Simulation summary

| Formula | System | Theory | Remark | Result |
|---|---|---|---|---|
| free-standing (112) slab of tetragonal (P42/nmc) ZrO$_2$ with 5 cation layers | indexed on a 3.6 × 3.6 × 5.2 Å cell, bare, held to its symmetry | HSE06 on r2SCAN+rVV10 geometries | not checked against measurements; keeps its phase only while its symmetry is held | surface energy γ (mean of both faces) 1.6 J m-2; relative energy ΔE referenced to monoclinic P21/c bulk 856.7 meV per cation; vacuum-level difference ΔE$_{vac}$ between the two sides (absolute value) 0.00 eV |
| a free-standing (101) film of 5 cation layers cut from tetragonal (P42/nmc) Hf0.5Zr0.5O2 | indexed on a 3.6 × 3.6 × 5.2 Å cell, Hf and Zr in alternate planes, with 1 H2O taken up on each face per 45 Å² cell | PBEsol on r2SCAN+rVV10 geometries | the same calculation in r2SCAN+rVV10 missed its lab check | surface energy γ (mean of both faces, relative to the crystal and free H2O at 0 K) 0.6 J m-2; binding energy per adsorbed H$_2$O relative to the pristine film (negative for favorable binding) -1.670 eV |
| isolated slab with 5 metal-atom layers built from bulk P21/c HfO$_2$ in the ($\bar{1}$11) orientation | with 1 H2O taken up on each face per 44 Å² cell | LDA on r2SCAN+rVV10 geometries | the same calculation in r2SCAN+rVV10 missed its lab check | surface energy γ (mean of both faces, relative to the crystal and free H2O at 0 K) 0.7 J m-2; binding energy per adsorbed H$_2$O relative to the pristine film (negative for favorable binding) -1.856 eV |